Rb5I4Cl (Immm); r2SCAN+rVV10; electron effective mass m* 0.37 mₑ
orthorhombic Ca₂AsN₃ (Cmce); r²SCAN; electron effective mass m* 0.80 mₑ